Calculated properties

r2SCAN+rVV10 predicts that rhombohedral Ac3 K4 Np1 S8 [R3̄m, rhombohedral] has a net spin moment of 0.25 μB per atom.

r²SCAN predicts that trigonal C2 Ga2 Ta1 V3 [P3m1, trigonal] has a net spin moment of 0.03 μB per atom.

r²SCAN predicts that monoclinic Fe1 Se5 U2 [C2/c, monoclinic] has a net spin moment of 0.00 μB per atom.

r²SCAN predicts that trigonal Ba3 In2 O9 Pa1 [P3̄m1, trigonal] has a net spin moment of 0.07 μB per atom.

r2SCAN+rVV10 predicts that rhombohedral Li1 Rb3 Se8 U3 [R3̄m, rhombohedral] has a net spin moment of 0.40 μB per atom.

r²SCAN gives cubic GdCu₅ a net spin moment of 0.00 μB per atom.

r²SCAN predicts that monoclinic Co3 Ge1 Zn2 [C2/m, monoclinic] has a net spin moment of 0.00 μB per atom.

r²SCAN gives orthorhombic Ba3 In2 Sr1 [Pmc2₁, orthorhombic] a net spin moment of 0.00 μB per atom.

r2SCAN+U+rVV10 gives trigonal Br8 Cr1 Ge2 Tl1 [P3̄, trigonal] a net spin moment of 0.25 μB per atom.

r²SCAN gives tetragonal Mn3 Ta2 Ti1 [P4/mmm, tetragonal] a net spin moment of 0.09 μB per atom.

r2SCAN+rVV10 predicts that tetragonal Br2 Np1 O2 [I4/mmm, tetragonal] has a net spin moment of 0.00 μB per atom.

r²SCAN predicts that MgTi4Se8 [C2/m] has a net spin moment of 0.15 μB per atom.